crystal	space group	theory	remark	ΔEf [eV per atom]
HfZr2O6	P-31m	GGA-PBEsol	-	-3.37
LuLaPS	R3m	optB88-vdW	-	-1.99
Sn₃CaO₄	P6̄2c	GGA-PBEsol	-	-1.68
Zn₂SrO₃	Immm	AM05	doubtful: it includes the strain energy of another functional's geometry	-1.78